Q: What does DFT-r2SCAN give for a hydrogen interstitial defect neighboring beryllium on the gallium site in gallium monoarsenide (charge 0, atom: As with 1 Be at 2.23 Å and 3 Ga at 2.45 Å, 2.2 Å from the defect)?
A: The Bader charge of As (ground state) is -0.98 e and the change in the Bader charge of As (from the perfect crystal) is -0.31 e.